Simulation summary

ωB97X-D3(BJ) predicts that the gas-phase ligand exchange Co(tmeda)Cl2 + AlI3 → Co(tmeda)ClI + AlClI2 (tmeda: tetramethylethylenediamine) has a Co-I distance (new bond in the first product) of 2.53 Å, a Co-I Mayer bond order (new bond in the first product) of 0.91 and a Hirshfeld charge on the Co in the first product of 0.23 e.